| Formula | Functional | Remark | Minimum bond length from adsorbed-species tantalum to surface silicon [angstrom] | Shortest adsorbate-surface Ta-Ta bond length [angstrom] | Minimum bond length from adsorbed-species chlorine to surface tantalum [angstrom] | Length of the longest Ta-Cl bond within the adsorbed species [angstrom] |
|---|---|---|---|---|---|---|
| TaCl3 adsorbed on Si-terminated TaSi2(10-12) | rev-vdW-DF2 | the surface itself rearranges | 2.58 | 2.97 | 2.57 | 2.49 |